DFT results

Task: estimate the DFT (r2SCAN) result for an O atom (bonded to 2 In and 2 Zn; 3.65 Å from the defect) at an O vacancy holding two H (charge 0; as two H on metals; the missing O was bonded to 3 In and 1 Ga; nearest metals Ga at 1.9 Å, In at 2.3 Å, In at 2.4 Å, In at 2.8 Å and In at 3.6 Å) in amorphous InGaZnO4 of low density (5.53 g/cm³) (remark: not checked against measurements; a learned potential made the glass; includes a lasting rearrangement of the glass; with the core hole its sign may differ).
Answer: initial-state O 1s binding energy relative to the average for oxygen in the defect-free film -0.38 eV and change in the atom's initial-state O 1s binding energy on introducing the defect -0.27 eV